DFT results

r²SCAN run on Ni3InSn2 (P6/mmm), Mg incorporated on the In sublattice (Mg(In)), 1 out of 6 finished: DOS within ~0.4 eV of EF = 0.411 states/eV per atom